DFT results

SCAN gives Pb3SnSe3Te [No. 38] (-3% (001) biaxial strain) (remark: doubtful: this method may have relaxed the cell to another structure than the given one) an average volume per atom of 29 Å³ per atom.